Formula	Symmetry	Case	Functional	Result
PdPtAgZn(101) surface	P4mm, tetragonal	outermost layer a half layer of Pd, subsurface Ag and, on the other side, outermost layer a half layer of Pd, subsurface Zn	r2SCAN meta-GGA	average surface energy 1.55 J m-2; directionally averaged mean tensile surface stress f 1.4 N/m
LaMg4Rh(101) surface	Pmma, orthorhombic	outermost layer Mg, subsurface La and, on the other side, outermost layer La, subsurface Mg	r2SCAN meta-GGA	average surface energy 0.89 J m-2; directionally averaged mean tensile surface stress f 0.5 N/m
chalcopyrite BeSnAs2(101) surface	-	outermost layer Sn, subsurface As and, on the other side, outermost layer As, subsurface Sn	r2SCAN meta-GGA	average surface energy 1.15 J m-2; directionally averaged mean tensile surface stress f 1.5 N/m
Ag2CdSnSeS3(11-2) surface	Cm, monoclinic	outermost layer Ag, subsurface S and, on the other side, outermost layer Se, subsurface Sn	r2SCAN+rVV10	average surface energy 0.55 J m-2; directionally averaged mean tensile surface stress f 0.3 N/m
YCu2O4(101) surface	I4_1/a, tetragonal	outermost layer O, subsurface YO and, on the other side, outermost layer O, subsurface O and 3 Cu	r2SCAN meta-GGA	average surface energy 1.57 J m-2; directionally averaged mean tensile surface stress f 0.9 N/m
Nb2V3Cr(0001) surface	R-3m, rhombohedral	outermost layer Nb, subsurface Cr and, on the other side, outermost layer 3 V, subsurface Nb	r2SCAN meta-GGA	average surface energy 3.07 J m-2; directionally averaged mean tensile surface stress f 1.8 N/m
PdSb2 (palladium diantimonide)	Pa-3, cubic	(111) face, outermost layer a half layer of Sb, subsurface 3 Sb and, on the other side, outermost layer a half layer of Sb, subsurface Sb	r2SCAN meta-GGA	average surface energy 0.85 J m-2; directionally averaged mean tensile surface stress f 0.6 N/m
TaV2B6(0001) surface	P6/mmm, hexagonal	outermost layer TaV2, subsurface 6 B and, on the other side, outermost layer 6 B, subsurface TaV2	r2SCAN meta-GGA	average surface energy 3.15 J m-2; directionally averaged mean tensile surface stress f 2.8 N/m
defect chalcopyrite HgAl2Te4(110) surface	-	outermost layer a half layer of Te, subsurface Al and, on the other side, outermost layer a half layer of Te, subsurface Te and HgAl	r2SCAN+rVV10	average surface energy 0.64 J m-2; directionally averaged mean tensile surface stress f 0.4 N/m
Y10NiAl3(10-11) surface	P6_3/mmc, hexagonal	outermost layer Y, subsurface Y and 2 Al and, on the other side, outermost layer Y, subsurface 2 Al	r2SCAN meta-GGA	average surface energy 1.17 J m-2; directionally averaged mean tensile surface stress f 1.3 N/m
Cu3Zn(110) surface	Pm-3m, cubic	outermost layer CuZn, subsurface 2 Cu and, on the other side, outermost layer 2 Cu, subsurface CuZn	r2SCAN meta-GGA	average surface energy 1.68 J m-2; directionally averaged mean tensile surface stress f 1.1 N/m
Ca4Ir8As7	P21/m	(100) surface, ending in half a plane of Ca over As	r2SCAN meta-GGA	average surface energy 1.05 J m-2; directionally averaged mean tensile surface stress f 0.7 N/m
Sc4GeS3(101) surface	I4/mmm, tetragonal	outermost layer ScS, subsurface ScS and ScGe and, on the other side, outermost layer ScS, subsurface ScGe	r2SCAN meta-GGA	average surface energy 1.03 J m-2; directionally averaged mean tensile surface stress f 0.9 N/m
Sc5WRu6	Cmmm	(001) surface, ending in 3 Ru over Sc2W and, on the other side, ending in 3 Sc over 3 Ru	r2SCAN meta-GGA	average surface energy 2.38 J m-2; directionally averaged mean tensile surface stress f 1.0 N/m
Ta7Mo(001) surface	C2/m, monoclinic	outermost layer Mo, subsurface Ta and, on the other side, outermost layer Ta, subsurface Ta and Ta	r2SCAN meta-GGA	average surface energy 2.98 J m-2; directionally averaged mean tensile surface stress f 2.3 N/m
Cu2MgSiSe4(103) surface	I-42m, tetragonal	outermost layer Cu, subsurface Se and, on the other side, outermost layer Se, subsurface Si	r2SCAN meta-GGA	average surface energy 0.48 J m-2; offset of the empty surface band minimum below the bulk CBM 0.24 eV; directionally averaged mean tensile surface stress f 0.3 N/m